Within r2SCAN, the zinc aluminum iridium oxide ZnAl2Ir2O7 in R3m is found to have a formation energy per atom of -1.9 eV per atom.
hexagonal close-packed Re was studied in PBE, where its D_calc equals 20.68 g/cm3, its energy relative to competing phases equals 0 meV/atom, its cohesive energy of the solid equals 7.84 eV per atom and its total DOS at the Fermi energy equals 0.78 per eV per atom. As measured, Re (P63/mmc) has a density of 21 g/cm³ (hcp, 293 K) and a cohesive energy of 8.1 eV per atom (sublimation energy).